Ta<sub>2</sub>WSe<sub>4</sub>Te<sub>2</sub> (P3m1, No. 156), v<sub>Te</sub><sup>×</sup> (site 2 of 2), periodic cell with 36 atoms by HSE06 (remark: doubtful: the cells may differ in a second way, such as a distortion that only some of them made, so their differences needn't come from the stated change) -> average DOS within approximately ±0.4 eV of the Fermi level 0.382 states/eV per atom
PtCu<sub>4</sub>Ga (P-3m1, No. 164) by r2SCAN -> mean atomic volume 12.7 Å³ per atom